{"formula": "scandium trialuminide (Al3Sc)", "sg": "Pm-3m, No. 221", "case": "Cl bound to the Al vacancy, Cl with 8 Al and 4 Sc neighbors, including Al vacancy formation, chemical potentials from gaseous Cl2 for Cl and the pure element for Al", "xc": "RPBE on rescaled r2SCAN geometries", "remark": "not checked against measurements", "solution energy without ZPE correction [eV]": 1.56, "solution energy with zero-point vibrational energy (ZPVE) evaluated at the r2SCAN level [eV]": 1.56}
{"formula": "β-silicon nitride", "case": "N-site vacancy (V_N), most stable geometry for each charge state", "xc": "HSE06", "remark": "the supercell may bias an open shell's anisotropy; not checked against measurements", "lowest eigenvalue of the elastic dipole tensor in charge state 0 (positive for lattice expansion) [eV]": -11.1, "P_2 (q = 0), elastic dipole tensor eigenvalue with P_1 ≤ P_2 ≤ P_3 (positive for expansion) [eV]": -3.6, "maximum eigenvalue of the elastic dipole tensor P_ij for q = 0 (positive = expansive) [eV]": 4.4}
{"formula": "thermal ALD of NiSi2 on Si-terminated NiSi2(111) from Ni(PF3)4, then Si2H6", "case": "doses: 10 Pa for 2 s then 100 Pa for 10 s, with 5 s purges", "xc": "a mean-field microkinetic model on RPBE//rev-vdW-DF2 (worse than guessing on published processes)", "remark": "this model missed its lab check; no growth of NiSi2; that may be false, as this functional puts deposition too far uphill", "net Ni atom uptake per ALD cycle at 400 °C [atoms/nm²]": 0.00, "net Si atom uptake per ALD cycle at 400 °C [atoms/nm²]": 0.00}
{"formula": "rearranged form of bare β-Ga2O3(010), after replacing 7.3 O per nm² by S", "case": "surface unit cell of 1.37 nm²", "xc": "r2SCAN+rVV10", "remark": "a rebuilt layer, which a real surface needn't reach; from a provisional projection", "S-Ga ICOHP (avg.), added S attached to 3 Ga [eV]": -4.87, "mean ICOBI per S–Ga bond, added S with 3 Ga neighbors": 0.71}
{"formula": "dried amorphous SiO2, with strained, exposed Si and 1.4 free OH per nm²", "case": "reaction PH3 → PH2* + H* (with the H going to the surface's O, opening one of the surface's Si-O bonds), 1.45 nm² cell", "xc": "optB88-vdW//r2SCAN+rVV10", "remark": "not checked against measurements; one patch of a glass that a learned potential made; the slab has a lower form", "ΔE, separated reactants → adsorbed products [eV]": -1.17}
{"formula": "gas-phase reaction InF(OH)2 → InF(OH) + OH", "xc": "a collision-limit estimate on ωB97M(2)//PBE0-D3(BJ)", "remark": "not checked against measurements", "log10 k_∞ (s⁻¹), upper bound, 200 °C": -20.0, "log10 k_∞ (s⁻¹), upper bound, 300 °C": -13.4, "log10 k_∞ (s⁻¹), upper bound, 400 °C": -8.7}
{"formula": "gas-phase dissociative electron attachment e⁻ + OPh → Ph + O⁻", "case": "parent molecule: phenoxyl radical", "xc": "CCSD(T)//ωB97X-D3(BJ)", "remark": "not checked against measurements", "thermodynamic threshold energy at 0 K [eV]": 3.95}
{"formula": "gas-phase reaction RuCp2 + NH3 → RuCp(NH2) + CpH", "xc": "transition-state theory on ωB97M(2)//PBE0-D3(BJ)", "remark": "not checked against measurements; the saddle lies below the separated products; the barrier from the reactants' complex may be much higher", "base-10 logarithm of the per-molecule reaction rate in s⁻¹ at 200 °C and p(co-reactant) = 100 Pa": -25.7, "base-10 logarithm of the per-molecule reaction rate in s⁻¹ at 300 °C and p(co-reactant) = 100 Pa": -19.4, "base-10 logarithm of the per-molecule reaction rate in s⁻¹ at 400 °C and p(co-reactant) = 100 Pa": -15.3}